[r2SCAN+rVV10] ordered Sn0.5Ge0.5O (P4/nmm), +1.5% biaxial strain in the (001) plane: total energy per atom referenced to zero strain = 4.401 meV/atom, mean biaxial stress (tension positive) = 3.221 GPa